First-principles data

SG4 gives hexagonal ordered ZrPtGa0.5Al0.5 (P-6m2) (+6.75% shear, axes [1-100] and [0001]) a near-Fermi-level density of states (DOS, window half-width ≈ 0.2 eV) of 0.548 states/eV per atom, a total energy per atom referenced to zero strain of 10.27 meV/atom and a shearing stress (τ) of 3.077 GPa.